- Cu3ZnTe4 (copper zinc telluride) (P-43m): DFT (r2SCAN) states at the Fermi level 0.55 per eV per atom
- K2U2HfSe6 (potassium uranium hafnium selenide) (C2/m): r2SCAN+rVV10 states at the Fermi level 0.046 per eV per atom
- La6GaGe2 (lanthanum gallium germanide) (Immm): DFT (r2SCAN) states at the Fermi level 0.64 per eV per atom
- Sc5Ni2Si (scandium nickel silicide) (I4/mcm): DFT (r2SCAN) states at the Fermi level 0.94 per eV per atom